DFT results

Ba$_{2}$AlSbTe$_{5}$ (space group Pnma) was studied in r2SCAN+rVV10, where its mean Ba Bader volume equals 29.4 Å3, its mean Al Bader volume equals 7.8 Å3, its mean Sb Bader volume equals 27.7 Å3 and its mean Te Bader volume equals 46.2 Å3. Within r2SCAN meta-GGA, SrPt$_{2}$Zn$_{2}$ (space group I4/mmm) is found to have a mean Sr Bader volume of 17.8 Å3, a mean Pt Bader volume of 24.9 Å3 and a mean Zn Bader volume of 14.8 Å3. Ti$_{4}$AuAlN$_{2}$ (space group P$\bar{6}$m2) was studied in r2SCAN meta-GGA, where its mean Ti Bader volume equals 9.8 Å3, its mean Au Bader volume equals 22.9 Å3, its mean Al Bader volume equals 20.9 Å3 and its mean N Bader volume equals 11.3 Å3. Within r2SCAN+U, FeRhNbO6 (space group P42nm) is found to have a mean Fe Bader volume of 7.6 Å3, a mean Rh Bader volume of 10.8 Å3, a mean Nb Bader volume of 8.9 Å3 and a mean O Bader volume of 11.9 Å3. RbCoIrS$_{3}$ (space group P2$_{1}$/m) was studied in r2SCAN meta-GGA, where its mean Rb Bader volume equals 27.2 Å3, its mean Co Bader volume equals 11.3 Å3, its mean Ir Bader volume equals 15.8 Å3 and its mean S Bader volume equals 24.4 Å3. Within r2SCAN meta-GGA, BaMgZn (space group P2$_{1}$/c) is found to have a mean Ba Bader volume of 32.8 Å3, a mean Mg Bader volume of 19.3 Å3 and a mean Zn Bader volume of 42.2 Å3. CaBiO$_{3}$ (space group Pnma) was studied in r2SCAN meta-GGA, where its mean Ca Bader volume equals 11.5 Å3, its mean Bi Bader volume equals 17.4 Å3 and its mean O Bader volume equals 15.1 Å3. SrSnSe$_{2}$ (space group P4/mmm) was studied in r2SCAN+rVV10, where its mean Sr Bader volume equals 18.9 Å3, its mean Sn Bader volume equals 25.1 Å3 and its mean Se Bader volume equals 35.4 Å3. Within r2SCAN+rVV10, C$_{11}$H$_{13}$N$_{2}$O$_{2}$PS (space group P$\bar{1}$) is found to have a mean C Bader volume of 9.5 Å3, a mean H Bader volume of 6.3 Å3, a mean P Bader volume of 4.9 Å3, a mean O Bader volume of 15.6 Å3, a mean N Bader volume of 11.8 Å3 and a mean S Bader volume of 37.3 Å3. Within r2SCAN meta-GGA, Hf$_{6}$As$_{2}$S (space group C2/m) is found to have a mean Hf Bader volume of 17.8 Å3, a mean As Bader volume of 23.3 Å3 and a mean S Bader volume of 19.6 Å3. Within r2SCAN meta-GGA, LiBa2OsN4 (space group P21/m) is found to have a mean Li Bader volume of 3.5 Å3, a mean Ba Bader volume of 25.1 Å3, a mean Os Bader volume of 13.6 Å3 and a mean N Bader volume of 17.6 Å3. Within r2SCAN meta-GGA, Sc$_{5}$MgIr$_{4}$ (space group P4/mmm) is found to have a mean Sc Bader volume of 10.6 Å3, a mean Mg Bader volume of 18.8 Å3 and a mean Ir Bader volume of 25.8 Å3. Cs$_{2}$In$_{2}$Br$_{5}$ (space group Ima2) was studied in r2SCAN+rVV10, where its mean Cs Bader volume equals 41.4 Å3, its mean In Bader volume equals 28.2 Å3 and its mean Br Bader volume equals 41.1 Å3. La$_{8}$Ga$_{2}$Al (space group C2/m) was studied in r2SCAN meta-GGA, where its mean La Bader volume equals 30.4 Å3, its mean Ga Bader volume equals 34.1 Å3 and its mean Al Bader volume equals 37.6 Å3. Mg$_{2}$As (space group I4/mmm) was studied in r2SCAN meta-GGA, where its mean Mg Bader volume equals 6.6 Å3 and its mean As Bader volume equals 40.6 Å3. Within r2SCAN meta-GGA, La$_{6}$Rh$_{2}$PtN (space group R3) is found to have a mean La Bader volume of 27.3 Å3, a mean Rh Bader volume of 33.0 Å3, a mean Pt Bader volume of 34.5 Å3 and a mean N Bader volume of 17.1 Å3. Within r2SCAN meta-GGA, Sr$_{2}$Pt$_{3}$ (space group Cmce) is found to have a mean Sr Bader volume of 18.5 Å3 and a mean Pt Bader volume of 26.3 Å3. Ti$_{2}$AgGa (space group P4/mmm) was studied in r2SCAN meta-GGA, where its mean Ti Bader volume equals 12.1 Å3, its mean Ag Bader volume equals 21.2 Å3 and its mean Ga Bader volume equals 19.7 Å3. PdIrTe$_{3}$ (space group Cmc2$_{1}$) was studied in r2SCAN meta-GGA, where its mean Pd Bader volume equals 18.2 Å3, its mean Ir Bader volume equals 20.9 Å3 and its mean Te Bader volume equals 26.1 Å3. Within r2SCAN+rVV10, C$_{10}$H$_{14}$O$_{3}$ (space group P2$_{1}$) is found to have a mean C Bader volume of 7.9 Å3, a mean H Bader volume of 6.3 Å3 and a mean O Bader volume of 15.5 Å3. YIrIn$_{4}$ (space group Cmcm) was studied in r2SCAN meta-GGA, where its mean Y Bader volume equals 17.7 Å3, its mean Ir Bader volume equals 25.2 Å3 and its mean In Bader volume equals 23.6 Å3. NiRh$_{14}$Ir (space group Amm2) was studied in r2SCAN meta-GGA, where its mean Ni Bader volume equals 10.3 Å3, its mean Rh Bader volume equals 13.7 Å3 and its mean Ir Bader volume equals 15.5 Å3. Within r2SCAN+rVV10, CaLa$_{5}$Sb$_{6}$ (space group C2/m) is found to have a mean Ca Bader volume of 15.6 Å3, a mean La Bader volume of 24.4 Å3 and a mean Sb Bader volume of 46.1 Å3. Within r2SCAN meta-GGA, PtAgAu$_{2}$ (space group P4/mmm) is found to have a mean Pt Bader volume of 16.8 Å3, a mean Ag Bader volume of 15.5 Å3 and a mean Au Bader volume of 17.4 Å3.